At the MACE-MPA-0 (machine-learned potential) level, Cd2In3GaO8 (R-3m) shows a ΔE_f of -1.64 eV atom⁻¹.

At the RPBE level, a two-dimensional structure of HgGeTe₂ (both in-plane lattice constants changed by -1.2%) (remark: doubtful) shows an electron affinity χ of 4.89 eV.

According to MACE-MPA-0 (machine-learned potential), Nb₅Hf₃N₈ (Fmm2) (+1.5% (001) biaxial strain) has an E_strained − E_unstrained of 8.978 meV per atom and an average in-plane normal stress (+ tensile, − compressive) of 8.483 GPa.

According to GGA-PBE, WSiC₂ (Pm) (+1.5% uniaxial strain parallel to [010]) has an atomic volume of 11.9 Å3/atom.

At the rSCAN level, chalcopyrite CuAlS2 (I-42d) shows a reciprocal of the direction-averaged inverse hole effective mass of 0.857 m_e. In experiments on CuAlS2 (I-42d), the hole mass is 1.1 m_e (single crystal, heavy holes, topmost valence band V1, from exciton translation mass 1.0-1.3, exciton reflectivity analysis).

According to DFT-LDA, RbCu4S3 (P4/mmm) has a DOS within ~0.2 eV of E_F of 0.501 states/eV per atom.

According to rev-vdW-DF2, Mo₃WS₆Te₂ (Imm2) (-1.5% (010) biaxial strain) (remark: doubtful: the gap is so narrow that the bands may be inverted) has a reciprocal of the direction-averaged inverse hole effective mass of 1.669 m_e.

According to DFT-LDA, B₂NP (R3m) (+1.6% biaxial (11-20) strain at constant perpendicular cell length) (remark: without LO-TO splitting) has a maximum zone-center phonon frequency (no LO-TO splitting) of 969 cm^-1.